DFT results

self-diffusion along a symmetrical (10-12)[1-210] tilt grain boundary in hexagonal close-packed titanium was studied in GGA-PBEsol (remark: the same calculation in r2SCAN missed its lab check; not relaxed in its magnetic state), where its Ti vacancy migration energy along [1-210] equals 0.45 eV and its Ti vacancy migration energy along [10-1-1] equals 0.59 eV.